Formula; Symmetry; Theory; Frequency of the lowest Γ-point optical mode (negative values denote imaginary frequencies) [cm-1]
TiZnRhGa; I-4m2, #119; PET-OMAD-S (machine-learned potential); 120.1
In2Al2AsBi3; R3m, #160; PBEsol; 21.70